DFT results

Q: What does rev-vdW-DF2 give for CN* on Al-terminated γ-TiAl(110) (1.37 nm² cell) (remark: the surface itself rearranges; lies above a mixture of thinner and denser layers in rev-vdW-DF2)?
A: The work function at a coverage of 5.8 per nm² is 4.31 eV, the Δq_Bader per adsorbate (mean, negative for electron gain) at 5.8 nm⁻² is -2.87 e, the work function at a coverage of 7.3 per nm² is 4.37 eV and the Δq_Bader per adsorbate (mean, negative for electron gain) at 7.3 nm⁻² is -2.96 e.

Task: estimate the PBEsol on rescaled r²SCAN geometries result for a free-standing [100] nanowire (d = 0.78 nm) of PTa (I4_1md) (10 atoms per repeat, as Ta5P5) (remark: this method missed its lab check on elements' work functions).
Answer: work function Φ 4.28 eV